When a surface Ti atom (bonded to 8 Si, and to F of the adsorbate; level with the adsorbate-free surface's top heavy atom; one of 3 alike) beside intact adsorbed hexafluorobutadiene on clean C54 TiSi2(001) surface (surface coverage 0.64 nm⁻²) is calculated with r2SCAN+rVV10 (remark: the thin slab distorts; the surface is metastable, as it has a lower form; at best metastable, as a reacted form is lower), the shortest Ti-Si bond distance is 2.56 Å, the max. Ti-Si bond distance is 3.00 Å and the bond length between surface Ti and adsorbate F is 2.15 Å.